DFT results

tetragonal BiOCl(001)/1L MoS2; r2SCAN+rVV10 (remark: this method missed its lab check); out-of-plane optical permittivity ε∞,⊥ of the film 4.76